Computed values

Compound & Space group & Theory & G-modulus [GPa] & Young's modulus [GPa] & Poisson's ratio & Density ρ [g/cm³] & B [GPa] & Universal anisotropy index A^U \\
\hline
Sr5Pt2In & I4/mcm & r²SCAN & 17.4 & 44.5 & 0.28 & 5.93 & 33.5 & 0.42 \\
hexagonal Co$_{3}$Si & P6$_{3}$/mmc, No. 194 & r²SCAN & 78.2 & 209 & 0.34 & 8.03 & 216 & 0.90 \\
NdZnTl & P63/mmc & r²SCAN & 46.8 & 113 & 0.21 & 9.28 & 63.3 & 0.37 \\
orthorhombic Cr$_{2}$RuRh & Pmmn, No. 59 & r²SCAN & 96.8 & 250 & 0.29 & 9.58 & 198 & 0.35 \\
Ti8CoPd3 & P4/mmm & r²SCAN & 65.4 & 171 & 0.31 & 6.77 & 149 & 0.87 \\
GdPdAl & Pnma & r²SCAN & 33.0 & 89.2 & 0.35 & 7.98 & 99.2 & 0.53 \\
La4AsSe2S & P2/m & r2SCAN+rVV10 & 41.5 & 106 & 0.27 & 6.14 & 76.7 & 1.9 \\
monoclinic Co$_{7}$Sn$_{8}$ & P2/m, No. 10 & r²SCAN & 63.4 & 160 & 0.27 & 8.80 & 113 & 0.38 \\
hexagonal ScRhSn & P-62m, No. 189 & r²SCAN & 45.8 & 122 & 0.34 & 7.91 & 120 & 1.1 \\
tetragonal NbNi$_{2}$Si$_{2}$ & I4/mmm, No. 139 & r²SCAN & 91.8 & 240 & 0.31 & 6.94 & 208 & 0.27 \\
tetragonal Hf$_{3}$Ag$_{2}$ & I4/mmm, No. 139 & r²SCAN & 49.6 & 131 & 0.32 & 12.5 & 119 & 1.8 \\
monoclinic Ba$_{2}$RhAg & P2$_{1}$/m, No. 11 & r²SCAN & 11.9 & 31.4 & 0.32 & 6.40 & 28.7 & 0.37 \\
Sn3As2Te6 & R-3m & r2SCAN+rVV10 & 26.9 & 66.4 & 0.23 & 6.44 & 39.6 & 2.2 \\
CaGe2NbO7 & C2 & r²SCAN & 43.0 & 116 & 0.35 & 4.50 & 130 & 2.5 \\
LaSc2Zn & P4/mmm & r²SCAN & 37.6 & 90.3 & 0.20 & 5.01 & 50.2 & 0.34 \\
monoclinic YMg$_{3}$Ni & P2$_{1}$/m, No. 11 & r²SCAN & 21.0 & 55.6 & 0.32 & 3.45 & 52.2 & 2.9 \\
triclinic SrCaV(PO$_{4}$)$_{2}$ & P-1, No. 2 & r2SCAN+U & 40.9 & 105 & 0.29 & 3.70 & 80.2 & 0.39 \\
tetragonal Rh$_{2}$GaAl & P4/mmm, No. 123 & r²SCAN & 96.5 & 252 & 0.31 & 9.41 & 216 & 0.08 \\
trigonal RhIrPd & P-3m1, No. 164 & r²SCAN & 122 & 318 & 0.30 & 15.6 & 268 & 0.63 \\
tetragonal Hf$_{2}$TiInC & P4/mmm, No. 123 & r²SCAN & 85.5 & 215 & 0.26 & 10.2 & 150 & 0.17 \\
orthorhombic ZrTiTe & Pnma, No. 62 & r²SCAN & 59.9 & 155 & 0.29 & 7.28 & 125 & 0.62 \\
monoclinic CoRh$_{6}$Zn & C2/m, No. 12 & r²SCAN & 117 & 303 & 0.29 & 11.5 & 243 & 0.52 \\
rhombohedral MgRh$_{2}$SnO$_{6}$ & R3, No. 146 & r²SCAN & 90.5 & 237 & 0.31 & 6.78 & 203 & 0.46 \\
CaCuIn5 & P4/mmm & r²SCAN & 14.9 & 40.8 & 0.37 & 6.81 & 51.6 & 1.9 \\